cubic Ag (Fm-3m), one oxygen atom captured by a single vacancy, O adjacent to 4 Ag
functional: r2SCAN meta-GGA
shortest O-Ag interatomic distance: 2.31 Å
O–vacancy distance (vacancy on the nearest ideal Ag site): 1.05 Å

amorphous InGaZnO4 of low density (5.24 g/cm³), Zn atom (bonded to 4 O; to 5 O without the defect; 2.44 Å from the defect) at an O vacancy holding one H (charge +1; as H on metal; the missing O was bonded to 2 In and 2 Zn; nearest metals Zn at 1.7 Å, In at 2.3 Å, Zn at 2.4 Å, In at 2.8 Å and Zn at 4.3 Å)
functional: r2SCAN meta-GGA
remark: such values missed their lab check; a learned potential made the glass; includes a lasting rearrangement of the glass
C_Q(⁶⁷Zn): -26.1 MHz
quadrupolar asymmetry parameter ηQ: 0.65

amorphous phase of In-Ga-Zn-O with 4:1:1 cation stoichiometry, In atom (bonded to 6 O at 2.06 to 2.58 Å), defect-free, melt-quenched sample 3
functional: r2SCAN meta-GGA
remark: such values missed their lab check, which had only other elements; a learned potential made the glass
¹¹⁵In C_Q: 245 MHz
quadrupolar asymmetry parameter ηQ: 0.78

zinc-blende GaAs (F-43m), C on As's site next to a vacancy of As, charge 0, atom: C with 4 Ga at 1.98 to 2.07 Å, part of the defect
functional: r2SCAN meta-GGA
net Bader charge on C in the ground state: -1.25 e

O at the Σ7 (321)[-111] symmetric tilt grain boundary in bcc W, one solute atom per 0.94 nm²
functional: DFT (PBEsol)
remark: only its sign in r2SCAN was checked against measurements
Rice-Wang change in work of separation per solute atom, solute left in its as-cleaved position (negative if embrittling): -2.31 eV

methyl-terminated OSG (SiCOH) with Me/Si = 1.0 (Si22C22O33H66 cell), one CH4 molecule
functional: PBE0-D3(BJ) on r2SCAN+rVV10 geometries
remark: not checked against measurements; the glass is a bond-switching model; in some cells what the saddle joins is unconfirmed, or the top is approximate, as no saddle converged, or the gas only turns or shifts at the saddle, or a lower path may be missing, or one of the path's saddles is unconfirmed, so the barrier may be too low
median permeation barrier over 5 cells (highest point on the lowest-barrier path through the glass, relative to the free gas): 0.29 eV
median diffusion barrier over 5 cells (highest point on the lowest-barrier path through the glass, relative to the lowest-energy site): 0.56 eV

α-cristobalite SiO2(101) with 4.9 single silanols per nm², etch step (*O)2HfF2 + HCl(g) → (*O)HfClF2···*OH (HCl adding across the Hf-O back bond; once the site has reacted with 1 HF; Hf in place of the reacting Si atom; the site also has a dative bond to *OH), 1.63 nm² cell
functional: RPBE//r2SCAN+rVV10
remark: not checked against measurements
reactant adsorption energy (negative if bound): 0.05 eV
reaction energy from separated reactants to product: -0.05 eV
energy of reaction from isolated reactants to product at the most favorable site sampled: -0.16 eV

amorphous phase of In-Ga-Zn-O with 2:2:1 cation stoichiometry, O atom (bonded to 1 In and 2 Ga at 1.87 to 2.22 Å), defect-free, melt-quenched sample 8
functional: r2SCAN meta-GGA
remark: such values missed their lab check; a learned potential made the glass
nuclear quadrupole coupling constant C_Q of ¹⁷O: 6.64 MHz
quadrupolar asymmetry parameter ηQ: 0.14

β-Si3N4(0001) with 6.0 F and 6.0 NH per nm², C atom (in CH3; bonded to 3 H, and to Si of the surface) of reacted AlMe2(OiPr) (split into C4H10AlFO (with F from the slab, on F) and CH3 (on Si)), coverage = 0.67/nm2
functional: r2SCAN on r2SCAN+rVV10 geometries
remark: other products may be lower
C Bader charge (ground state): -0.80 e
q_Bader(C) with the core hole (hole charge included): -1.43 e
Bader electrons gained by the adsorbate upon core-hole creation (overestimates the charge transfer): 0.22

nitrogen-doped silicon (Fd-3m) with a substitutional dopant concentration of 7.7×10²⁰ cm⁻³ (1.56 at.%), ordered neutral dopants, r2SCAN lattice parameters of the pristine host, site symmetry 3m, spin-orbit coupling neglected
functional: HSE06 on r2SCAN geometries
remark: not checked against measurements; another form is close in energy, and other methods may prefer it
shift of the lowest majority-spin VBM-derived level upon doping: -0.068 eV
majority-spin spectral weight of the lowest VBM sublevel: 61 %
energy shift on doping of the second-lowest component of the split valence band maximum in the majority-spin channel: 0.102 eV
share of the valence-band-edge spectral weight in its second-lowest split component (majority spin): 28 %

TiN(111), with a full layer of O in the places of the next N, and H on one O in three, O atom (bonded to 3 Ti of the surface) of reacted OH (split into O (on Ti) and H2O (with OH from the slab, with no bond to the surface)), coverage 1.08 per nm²
functional: r2SCAN+rVV10
remark: an idealized termination; other products may be lower
length of the shortest bond from oxygen to surface titanium: 1.96 Å
length of the longest bond from oxygen to surface titanium: 1.97 Å
height h above the top non-H atom of the adsorbate-free slab: -0.1 Å

GaMe3 adsorbed on bare wurtzite ZnO(10-10), coverage 0.75 per nm², intact
functional: HSE06-D3//r2SCAN+rVV10
remark: not checked against measurements; partly dissociated, with a bond stretched by over 18%
energy of adsorption, negative when adsorption is favorable: -1.82 eV

Si-C bond breaking in the SiF3-CH(SiH3)2 model cluster for SiC or SiCO (etch species: OH⁻, solvent: water), 3 additional explicit water molecules, 1 M etchant, associative mechanism
functional: ωB97M-V/SMD//B3LYP-D4
remark: this method missed its lab check
activation free energy at 25 °C (largest rise from the reactants or any earlier minimum): 125.8 kJ/mol
lg(k/s⁻¹) per bond from Eyring theory at 25 °C and c(etchant) = 1 mol/L: -9.2
log k2 (Eyring, per bond, k2 in M⁻¹ s⁻¹, 25 °C, infinite dilution): 2.2

elementary step CH2C* + * → CHC* + H* on Al3Ti(110) with Al termination
functional: harmonic transition-state theory on optB88-vdW//rev-vdW-DF2
remark: the same calculation in rev-vdW-DF2 missed its lab check on barriers
log10 k_fwd (s⁻¹) at 200 °C: 1.6
log10 k_fwd (s⁻¹) at 300 °C: 3.6
log10 k_fwd (s⁻¹) at 400 °C: 5.0
lg(k_rev/s⁻¹) at 300 °C, site-normalised, unit coverages: 7.2

O solutes at the coherent Σ3 (112) twin, tilt axis [1-10], in bcc Mo, 1.37 at/nm² of solute
functional: r2SCAN meta-GGA
remark: this method missed its lab check
segregation energy at the most stable site, relative to the most stable site in bulk Mo (negative = bound): -1.60 eV

gaseous Os(OH)⁺, cation of: hydroxoosmium
functional: ωB97M-V//ωB97X-D3(BJ)
2S+1 (ground state): 5

SiMe3(OMe) adsorbed on bare Si(100), with buckled dimers (p(2×2)), molecular adsorbate, areal density 0.85 nm⁻²
functional: r2SCAN+rVV10
remark: at best metastable, as a reacted form is lower in r2SCAN+rVV10
surface distortion energy: 0.26 eV
molecular deformation energy on adsorption: 0.33 eV
interaction energy between the deformed adsorbate and the deformed surface: -1.97 eV
change in nonlocal dispersion energy on adsorption: -0.39 eV

S_Ti at the (131) twin boundary in C54 TiSi2, substituting on the most open Ti site, one solute atom per 0.73 nm², with a the shortest axis and c the longest
functional: r2SCAN meta-GGA
remark: not checked against measurements
solute segregation energy, referenced to a substitutional site in bulk TiSi2 (negative values favour segregation): -0.59 eV

bismuth-doped tetragonal Hf0.5Zr0.5O2 (space group P42/nmc) with Bi on 12.5% of its cation sites and compensating vacancies on 3.12% of its O sites, fully relaxed, single Hf14Zr14Bi4O62 SQS
functional: DFT (PBEsol)
remark: not checked against measurements; the tetragonal cell is distorted, and is tetragonal only on average
min(apc, bpc, cpc): 5.112 Å
intermediate pseudocubic lattice constant: 5.123 Å
longest edge of the pseudocubic cell: 5.206 Å

CHCHCHC adsorbed on Al-terminated γ-TiAl(110)
functional: RPBE//rev-vdW-DF2
remark: the same calculation in rev-vdW-DF2 missed its lab check
formation energy relative to CH4(g) and H2(g): 5.20 eV

an O vacancy holding two H in amorphous Ga2O3, mean over sites
functional: HISS
remark: a learned potential made the glass; not checked against measurements
ΔE per H for filling the vacancy from H2(g), q = 0 (empty) → 0 (filled), EF = E_CBM (negative = favorable): 0.20 eV
ΔE per H for filling the vacancy from H2(g), q = +2 (empty) → 0 (filled), EF = E_CBM (negative = favorable): -1.12 eV

the gas-phase dissociative ionization e⁻ + Mo(CO)3(PH3) → Mo(CO)3 + PH3⁺ + 2 e⁻
functional: B2GP-PLYP-D3(BJ)//ωB97X-D3(BJ)
remark: not checked against measurements
Eth (thermochemical, 0 K): 11.12 eV

gaseous PtCl3⁻, singlet, anion of: platinum trichloride
functional: ωB97M-V//ωB97X-D3(BJ)
singlet–triplet electronic energy gap (ET − ES): 0.39 eV

amorphous Ga-Zn-O (Ga:Zn = 1:5) containing one interstitial N2 molecule, void-edge site that at charge 0 holds an end-on N2 molecule, distal N not bonded to a metal, proximal N 2.37 Å from Zn, Fermi energy at the conduction band bottom, N2 gas as reference
functional: DD-PBE0
remark: a learned potential made the glass; not checked against measurements; without dispersion; one site in one model
charged-state formation energy (q = 0): 1.67 eV